Simulation summary

Y2ScOs3 (P6_3/mmc, no. 194), NM calculation by r2SCAN => theoretical density 11.50 g/cm³, cohesive energy 6.36 eV/atom, DOS(EF) 1.16 per eV per atom
Li5Mn3F12 (P1, no. 1) by r2SCAN+U => theoretical density 3.33 g/cm³, formation energy ΔEcp relative to the most competing phases 36 meV per atom
CaSn2I6 (R-3m, no. 166) by r2SCAN+rVV10 => magnetic moment per atom 0.00 μB/atom
ZnB2O4 (C2, no. 5) by HSE06 => heat of formation -2.19 eV/atom